Computed values

HSE06 ΔSCF on r2SCAN+rVV10 geometries run on OH-terminated m-HfO2(-111) (terminal OH: 2.3 nm⁻², bridging OH: 2.3 nm⁻²), surface Hf atom (bonded to 6 O, and to Ru of the adsorbate; 1.6 Å below the adsorbate-free surface's top heavy atom) beside the adsorbed product of the step O-H* + Ru(EtCp)(dmpd) → O-Ru(EtCp)* + Hdmpd (dmpd = 2,4-dimethylpentadienyl), adsorption density 0.76 nm⁻² (remark: its lab check passed, but had no case like this; the product may have lower forms; less sure for a transition metal in a compound) finished: Hf 4f7/2 chemical shift referenced to the substrate's own Hf 4f7/2 line = -0.29 eV